First-principles data

Compound  System  Functional  Remark  ¹⁷O isotropic hyperfine coupling constant [MHz]  ¹⁷O hyperfine principal value (smallest in magnitude) [MHz]  Intermediate-magnitude ¹⁷O A-tensor principal component [MHz]  Principal ¹⁷O hyperfine coupling constant of largest magnitude [MHz]
amorphous In-Ga-Zn oxide (In:Ga:Zn = 4:2:3)  O atom (neighbours Zn at 1.87 Å (which has 3 O), In at 2.08 Å (4 O), In at 2.17 Å (6 O); 2.66 Å from the defect) at an O vacancy (charge +1; the missing O was bonded to 2 In and 2 Zn; nearest metals In at 1.9 Å, Zn at 2.2 Å, In at 2.3 Å, Zn at 2.6 Å and In at 3.4 Å)  r2SCAN  not checked against measurements; a learned potential made the glass; this form is never the stable one in HSE06  -41.0  -29.8  -29.9  -63.5
non-crystalline InGaZnO4  O atom (neighbours In at 2.08 Å (which has 5 O), In at 2.08 Å (5 O), In at 2.18 Å (5 O); 2.66 Å from the defect) at an O vacancy (charge +1; the missing O was bonded to 2 In and 2 Zn; nearest metals Zn at 1.9 Å, In at 2.1 Å, In at 2.4 Å, Ga at 3.0 Å and Zn at 3.4 Å)  r2SCAN  not checked against measurements; a learned potential made the glass; it may ionize in a larger cell; this form is never the stable one in HSE06  -44.2  -36.4  -36.6  -59.4
non-crystalline Ga-Zn oxide of metal composition Ga:Zn = 5:1  O atom (neighbours Ga at 1.81 Å (which has 4 O), Ga at 1.82 Å (4 O); 2.23 Å from the defect) at an O vacancy (charge +1; the missing O was bonded to 3 Ga; nearest metals Ga at 1.8 Å, Ga at 1.9 Å, Ga at 2.9 Å, Zn at 3.7 Å and Ga at 3.7 Å)  LAK on r²SCAN geometries  not checked against measurements; a learned potential made the glass; this form is never the stable one in HSE06  -128  -119  -121  -145
amorphous In-Ga-Zn oxide (In:Ga:Zn = 4:1:1)  O atom (neighbours Ga at 1.87 Å (which has 3 O), Zn at 2.00 Å (4 O), Ga at 2.03 Å (5 O), In at 2.25 Å (5 O); 2.85 Å from the defect) at an O vacancy (charge +1; the missing O was bonded to 1 In, 1 Ga and 2 Zn; nearest metals Ga at 1.8 Å, In at 2.3 Å, Zn at 2.3 Å, Zn at 2.5 Å and Zn at 3.4 Å)  HSE06 on r²SCAN geometries  not checked against measurements; a learned potential made the glass; it may ionize in a larger cell; this form is never the stable one in HSE06  -48.4  -38.2  -38.5  -68.4
amorphous In-Ga oxide (In:Ga = 1:5)  O atom (neighbours Ga at 1.77 Å (which has 3 O), Ga at 1.78 Å (4 O); 2.85 Å from the defect) at an O vacancy holding two H (charge +1; as H2; the missing O was bonded to 1 In and 2 Ga; nearest metals Ga at 1.9 Å, Ga at 2.2 Å, In at 2.4 Å, Ga at 3.3 Å and Ga at 3.6 Å)  r2SCAN  not checked against measurements; a learned potential made the glass; this form is never the stable one in HSE06  -27.7  -12.8  -13.7  -56.5
non-crystalline Ga-Zn oxide of metal composition Ga:Zn = 1:2  O atom (neighbours Ga at 1.95 Å (which has 4 O), Ga at 1.96 Å (3 O), Zn at 1.97 Å (4 O), Zn at 2.15 Å (4 O); 1.69 Å from the defect) at an O vacancy holding one H (charge 0; as H on metal; the missing O was bonded to 3 Ga; nearest metals Ga at 1.7 Å, Ga at 1.9 Å, Ga at 2.1 Å, Zn at 2.6 Å and Zn at 3.4 Å)  r2SCAN  not checked against measurements; a learned potential made the glass; it may ionize in a larger cell; this form is never the stable one in HSE06  -71.2  -60.9  -61.3  -91.5
a-In–Ga–Zn–O with cation ratio In:Ga:Zn = 1:1:4  O atom (neighbours Ga at 1.85 Å (which has 3 O), Ga at 1.86 Å (4 O), Zn at 2.01 Å (4 O); 3.22 Å from the defect) at an O vacancy holding one H (charge 0; as H on metal; the missing O was bonded to 1 Ga and 2 Zn; nearest metals Ga at 1.8 Å, Zn at 1.9 Å, Zn at 2.1 Å, Zn at 3.2 Å and Zn at 3.2 Å)  r2SCAN  not checked against measurements; a learned potential made the glass; this form is never the stable one in HSE06  -44.9  -30.2  -30.4  -74.0
non-crystalline In-Ga oxide of metal composition In:Ga = 1:1  O atom (neighbours Ga at 1.86 Å (which has 4 O), In at 2.15 Å (5 O), In at 2.18 Å (4 O); 3.04 Å from the defect) at an O vacancy (charge +1; the missing O was bonded to 2 In and 1 Ga; nearest metals Ga at 1.7 Å, In at 1.9 Å, In at 2.7 Å, Ga at 3.1 Å and Ga at 3.2 Å)  LAK on r²SCAN geometries  not checked against measurements; a learned potential made the glass; this form is never the stable one in HSE06  -70.0  -54.0  -54.0  -101